Simulation summary

r2SCAN+rVV10 shifted to the HSE06 gap predicts that NaBa4P3O (No. 140) has a refractive index at long wavelengths of 2.63, an electronic permittivity of 6.90, a refractive index at 589 nm of 2.93, a birefringence at long wavelengths of 0.049, a birefringence at 589 nm of 0.163 and an onset of direct absorption at 1 per μm of 1.79 eV.
r2SCAN+SOC predicts that Ba2CaCrO6 (Fm-3m) has a valence spin splitting of 0.00 meV, a valence spin splitting coefficient α of 0.00 eV Å, a conduction spin splitting of 0.00 meV and a conduction spin splitting coefficient α of 0.00 eV Å.
r2SCAN meta-GGA gives ordered LaPd2As0.5P1.5 (No. 115) a volume of 18.4 Å³/atom.
r2SCAN+U gives CsCeF4 (No. 62) a mean Bader charge (Cs) of 0.91 e, a mean Bader charge (Ce) of 2.36 e and a mean Bader charge (F) of -0.82 e.
HSE06 hybrid DFT predicts that PN4H8I (No. 125) has a theoretical least direct gap of 5.21 eV, a theoretical band gap with spin-orbit coupling of 5.07 eV and a theoretical least direct gap with spin-orbit coupling of 5.07 eV.
r2SCAN meta-GGA gives U3NiRu2Al3 (No. 189) a largest spin moment within a sphere of 1.96 μB.
r2SCAN meta-GGA predicts that Y2Pd3Au2 (C2/m) has a mean Bader basin volume (Y) of 13.8 Å³, a mean Bader basin volume (Pd) of 19.0 Å³ and a mean Bader basin volume (Au) of 23.5 Å³.
r2SCAN+U gives LiNiPdO4 (No. 74) an other spins edge below the valence band top of 0.46 eV and an other spins edge above the conduction band bottom of 0.92 eV.